Calculations on triclinic C9H10HoNO9 [P-1, triclinic] with HSE06 (remark: 4f levels left out) yield a theoretical bandgap of 3.7 eV.
With r2SCAN, we obtain for cubic Mg3 N1 Pt1 [Pm-3m, cubic] a theoretical bandgap of 0.0 eV.
Calculations on tetragonal Ge1 Mn1 Rb2 Te4 [I-42m, tetragonal] with r²SCAN+rVV10 yield a theoretical bandgap of 0.8 eV.
With HSE06, we obtain for Cs5CdNi4F15 [P63/mmc] a theoretical bandgap of 6.0 eV.
With HSE06, we obtain for rhombohedral K3 Sb3 Se8 U1 [R-3m, rhombohedral] a theoretical bandgap of 1.5 eV.
With r²SCAN+rVV10, we obtain for monoclinic Ag3 As11 [Cm, monoclinic] a theoretical bandgap of 0.5 eV.
Calculations on trigonal Br6 In1 Pb1 Sc1 [P312, trigonal] with r²SCAN+rVV10 yield a theoretical bandgap of 2.5 eV.
Calculations on monoclinic As1 Ge1 Pt6 Sr2 [C2/m, monoclinic] with r2SCAN yield a theoretical bandgap of 0.0 eV.
Calculations on orthorhombic Pd1 Sc4 Te1 [Pnma, orthorhombic] with r2SCAN yield a theoretical bandgap of 0.0 eV.
Calculations on BiRhTe [Pmn21] with HSE06 yield a theoretical bandgap of 0.0 eV.
With r²SCAN+rVV10, we obtain for triclinic C5H6Cl2HgI2N2 [P-1, triclinic] a theoretical bandgap of 3.4 eV.
Calculations on orthorhombic Cs1 O5 Sr2 U1 [Immm, orthorhombic] with r²SCAN+U yield a theoretical bandgap of 2.5 eV.